First-principles data

C2N4O4Te3 (C2/c) (+1% uniaxial strain along [100]) was studied in HSE06+D3, where its theoretical min. direct gap equals 1.320 eV. Within M08-HX, Na$_{2}$SiSe$_{3}$ (Cmc2$_{1}$) (+0.5% biaxial strain in the (001) plane) is found to have a theoretical E$_{gap}$ of 5.1 eV. Within HSE06, the sodium carbide NaC (I4$_{1}$/acd) is found to have a theoretical min. direct gap of 4.766 eV. Ge$_{6}$Si$_{5}$C$_{3}$ (Cm) was studied in AM05, where its DOS within ~0.4 eV of E$_{F}$ equals 0.069 states/eV per atom.